Computed values

We ran transition-state theory on rev-vdW-DF2//r²SCAN+rVV10 (no better than guessing on published processes) on the initial uptake of (cyclopentadienyl)tris(dimethylamido)hafnium after the inhibitor hexafluoroacetylacetone (enol) (100 Pa; a full layer wherever it stays) on pair of bare W(110) and, as its reference, amorphous SiO₂ with 4.1 OH/nm² (under 10 Pa of precursor) (remark: this method missed its lab check on sticking probabilities; first steps on ideal surfaces, not a film's selectivity; one patch of a glass that a learned potential made; the slab has a lower form; this approach missed its lab check on selectivity; uptake on W(110) is rough) and found that its log10 of the W(110)/SiO₂ uptake rate ratio at 150 °C is -6.6, its log10 of the W(110)/SiO₂ uptake rate ratio at 250 °C is -7.5 and its log10 of the W(110)/SiO₂ uptake rate ratio at 350 °C is -8.0.